Computed values

[r²SCAN] Ac2InSbO7 (Imma): electron mass (along b) = 0.32 m_e, electron mass (along c) = 0.33 m_e, electron mass (along a) = 0.33 m_e
[r²SCAN] ErVB4 (Pbam): nearest neighbours (B–B) = 1.75 Å, nearest neighbours (V–B) = 2.27 Å, nearest neighbours (Er–B) = 2.60 Å
[r²SCAN] Ba4Mg3Al (P4/mmm): resistivity times mean free path along worst axis = 33.7 ×10⁻¹⁶ Ω m²
[r²SCAN] Yb (Fm-3m): unscreened plasma energy of free electrons = 2.18 eV, lowest plasmon = 5.88 eV, plasmonic quality −ε1/ε2 at 633 nm = 0.28, sunlight absorbed by an opaque piece = 40 %, daylight through a 10 nm film = 29 %, mean interband ε2 from 800 to 2500 nm = 32